{"formula": "reaction Rh(cod)(Cp)* + O* → Rh(cod)* + cyclo[CH(O)CHCHCHCH]* on Rh(211) precovered with 7.9 O per nm²", "case": "1.78 nm² cell, cod: 1,5-cyclooctadiene", "xc": "rev-vdW-DF2", "remark": "this method missed its lab check on clean surfaces' barriers; the surface itself rearranges; the layer rearranges into a higher form than its reference, and a lower one may exist; an adsorbate's ring lies on the surface, and has nearly left its metal; the barrier may be too high, as the path starts above the reactants' lowest state; the barrier may be too low, as DFT didn't follow the whole path; DFT didn't follow the whole path", "activation barrier from the separately adsorbed reactants [eV]": 1.69}
{"formula": "the reaction MoCp(CO)2(NO)* + O* → MoCp(CO)(NO)* + CO2* on Mo(110) precovered with 11.4 O per nm²", "case": "1.75 nm² cell", "xc": "optB88-vdW//rev-vdW-DF2", "remark": "the same calculation in rev-vdW-DF2 missed its lab check on clean surfaces' barriers; the layer rearranges into a higher form than its reference, and a lower one may exist; the layer rearranges into a lower form than its reference; the layer has a lower arrangement that the search missed", "activation barrier from the separately adsorbed reactants [eV]": 2.04}
{"formula": "reaction TiCpCl3* + SiI3* → TiCpCl2* + SiClI3* on Si/Ti-terminated Ti5Si3(0001)", "xc": "RPBE//rev-vdW-DF2", "remark": "the program warned about an electronic state; the path may rise further; a much lower path may exist; only an estimate, as no saddle converged; further bonds break past the saddle", "activation barrier from the separately adsorbed reactants [eV]": 1.90}
{"formula": "N2H4* + Cl* → NH2NH* + HCl* on Ru(0001) (5.9 Cl/nm² precoverage)", "case": "slab area 1.02 × 10⁻¹⁴ cm² per cell", "xc": "r2SCAN+rVV10//rev-vdW-DF2", "remark": "the same calculation in rev-vdW-DF2 missed its lab check on clean surfaces' barriers", "activation barrier from the separately adsorbed reactants [eV]": 1.93, "reverse activation barrier from the separately adsorbed products [eV]": 0.88}